With LAK on r2SCAN geometries, we obtain for an O atom (bonded to 2 In and 2 Zn; 2.92 Å from the defect) at an O vacancy (charge +2; the missing O was bonded to 2 In, 1 Ga and 1 Zn; nearest metals In at 2.3 Å, Zn at 2.4 Å, In at 2.5 Å, Ga at 2.8 Å and Zn at 3.3 Å) in amorphous InGaZnO4 (remark: such values missed their lab check; a learned potential made the glass) an oxygen-17 quadrupolar coupling C_Q of 2.61 MHz.